compound  symmetry  system  method  remark  computed electronic band gap [eV]
Cd₂Hg₂Zn₄SeS₇  Pm, No. 6  -  hybrid DFT (HSE06)  -  1.8
Cd₅ZnTe₆  P31m, No. 157  -  DFT (LDA)  -  0.6
AuAg₅  P4/mmm, No. 123  (110) surface, 4.1 Å thin film  HISS  -  0.0
In₂GaP₂Sb  Cm, No. 8  (010) surface, 4.2 Å thin film  DFT-PBEsol  -  1.5
TiMo₃  -  (010) film, around 9 Å thick, {110} surface in the parent cubic setting, substitutional Ta on the outermost Ti sites  HSE12s+SOC  -  0.0
H₃SBr  R3m, No. 160  -  DD-r²SCANH  -  6.9
Hf₃IrAu₂Al₃  P6̄2m, No. 189  -  hybrid DFT (HSE06)  -  0.0
CaPd₄P₂  P4₂/mnm, No. 136  (001) surface, 5.5 Å thin film  hybrid DFT (HSE06)  -  0.0
MnPtF₆  R3̄, No. 148  (101̄0) surface, 6.0 Å thin film  hybrid DFT (HSE06)  not the ground state  0.8
Sc₂Ni₆Si  P3̄m1, No. 164  (0001) surface, 21.2 Å thin film  DFT (r2SCAN)  -  0.0
TeOSe  P2₁/m, No. 11  -  SCAN0  -  2.9
CsBiSTe  R3m, No. 160  (112̄0) surface, 10.9 Å thin film  sX-LDA  -  1.6
Sr2IrAuIn4  Amm2  (010) surface, 11.2 Å film  BEEF-vdW  -  0.0
Zr₂FeSi₂  P4/mbm, No. 127  -  hybrid DFT (HSE06)  -  0.0
Co₂InAg₃Cu₄  Amm2, No. 38  -  hybrid DFT (HSE06)  -  0.0
YAgSTe  P2₁, No. 4  -  RS-DDH  -  1.4